According to r2SCAN, GeO<sub>3</sub>Sr in P2<sub>1</sub>/c, #14 has an electron density-of-states effective mass of 0.42 m₀, an electron effective density of states (Nc) at 300 K of 6.9e+18 cm^-3, a splitting between the lowest and second-lowest conduction bands of 1.71 eV, an effective mass of holes of 11 m₀, a density-of-states mass m<sub>d</sub>* for holes of 19 m₀ and a hole effective density of states (Nv) at 300 K of 2e+21 cm^-3. According to r2SCAN, As<sub>3</sub>Ba<sub>2</sub>BrO<sub>6</sub> in P2<sub>1</sub>/m, #11 has an electron density-of-states effective mass of 3.1 m₀, an electron effective density of states (Nc) at 300 K of 1.4e+20 cm^-3, a splitting between the lowest and second-lowest conduction bands of 0.03 eV, an effective mass of holes of 2.6 m₀, a density-of-states mass m<sub>d</sub>* for holes of 3.9 m₀ and a hole effective density of states (Nv) at 300 K of 2e+20 cm^-3. At the r2SCAN level, Tl3BS3 in P21/m shows an electron density-of-states effective mass of 0.69 m₀, an electron effective density of states (Nc) at 300 K of 1.4e+19 cm^-3, a splitting between the lowest and second-lowest conduction bands of 0.24 eV, an effective mass of holes of 0.65 m₀, a density-of-states mass m<sub>d</sub>* for holes of 1.2 m₀ and a hole effective density of states (Nv) at 300 K of 3.2e+19 cm^-3. According to r2SCAN, BrClN<sub>2</sub>Sr<sub>4</sub> in P2/m, #10 has an electron density-of-states effective mass of 0.91 m₀, an electron effective density of states (Nc) at 300 K of 2.2e+19 cm^-3, a splitting between the lowest and second-lowest conduction bands of 0.03 eV, an effective mass of holes of 15 m₀, a density-of-states mass m<sub>d</sub>* for holes of 22 m₀ and a hole effective density of states (Nv) at 300 K of 2.6e+21 cm^-3. At the r²SCAN+U level, Ce<sub>2</sub>CoK<sub>2</sub>O<sub>6</sub> in C2/m, #12 shows an electron density-of-states effective mass of 16 m₀, an electron effective density of states (Nc) at 300 K of 1.6e+21 cm^-3, a separation between the lowest conduction band and the next one of the same spin of 0.02 eV, a spin splitting between the conduction band edges of 0.01 eV, an effective mass of holes of 7.5 m₀ and a density-of-states mass m<sub>d</sub>* for holes of 4.3 m₀. According to r2SCAN, KCd2AlF8 in P2/m has an electron density-of-states effective mass of 0.56 m₀, an electron effective density of states (Nc) at 300 K of 1e+19 cm^-3, a splitting between the lowest and second-lowest conduction bands of 2.85 eV, an effective mass of holes of 3.2 m₀, a density-of-states mass m<sub>d</sub>* for holes of 6.2 m₀ and a hole effective density of states (Nv) at 300 K of 3.9e+20 cm^-3. At the r2SCAN level, N<sub>5</sub>NpSr<sub>4</sub> in I4, #79 shows an electron density-of-states effective mass of 15 m₀, an electron effective density of states (Nc) at 300 K of 1.5e+21 cm^-3, a splitting between the lowest and second-lowest conduction bands of 0.40 eV, an effective mass of holes of 2.0 m₀, a density-of-states mass m<sub>d</sub>* for holes of 4.2 m₀ and a hole effective density of states (Nv) at 300 K of 2.1e+20 cm^-3. According to r2SCAN, CdCsRbSn in P2<sub>1</sub>/m, #11 has an electron density-of-states effective mass of 0.64 m₀, an electron effective density of states (Nc) at 300 K of 1.3e+19 cm^-3, a splitting between the lowest and second-lowest conduction bands of 0.59 eV, an effective mass of holes of 2.1 m₀, a density-of-states mass m<sub>d</sub>* for holes of 4.9 m₀ and a hole effective density of states (Nv) at 300 K of 2.7e+20 cm^-3.